{"formula": "W", "sg": "Pm-3n", "case": "Sb on W's site, the lowest of the inequivalent sites", "xc": "DFT (r2SCAN)", "Bader charge on Sb [e]": -0.58, "magnetic moment on the Sb atom [Bohr magnetons]": 0, "trace of the relaxation volume tensor [Å^3]": 2.7, "shortest Sb-W interatomic distance [angstrom]": 2.87}
{"formula": "Ti2AlN", "sg": "P63/mmc", "case": "point defect Sb_Al", "xc": "DFT (r2SCAN)", "Bader charge on Sb [e]": -1.57, "magnetic moment on the Sb atom [Bohr magnetons]": 0, "trace of the relaxation volume tensor [Å^3]": 2.8, "shortest Sb-Ti interatomic distance [angstrom]": 2.83, "shortest Sb-Al interatomic distance [angstrom]": 3.09}
{"formula": "an extra Sb atom in amorphous SiBCN with 8% H", "case": "charge +2, mean over cells' lowest sites", "xc": "DFT (r2SCAN)", "remark": "the glass is a bond-switching model; the guest binds to a flaw of the glass in some cells; charge or spin leaves the guest in some cells", "Bader charge on the Sb atom [e]": 0.81, "N↑ − N↓ [Bohr magnetons]": 1}
{"formula": "β-Si3N4(0001) (6.0 NH2/nm², 6.0 NH/nm²)", "case": "Sb atom (in C4H10O2Sb; bonded to 2 O, and to N of the surface) of the adsorbed product of the step N-H* + Sb(OEt)3 → N-Sb(OEt)2* + EtOH, coverage 0.67 per nm²", "xc": "r2SCAN on r2SCAN+rVV10 geometries", "remark": "the product may have lower forms; less sure, as electrons probably drifted into a level that the hole pulls down", "final-state Bader charge of Sb, including the core-hole charge [e]": 2.09, "core-hole-induced increase in the adsorbate's Bader electron count (overestimates CT)": 0.32}